Li3NbSe4 (Pmn21); r2SCAN+rVV10, at 0 K, by one route; spontaneous polarization: 53.1 μC/cm2
β-SrAl2O4 (P63, No. 173); r2SCAN, at 0 K, by one route; spontaneous polarization: 4.3 μC/cm2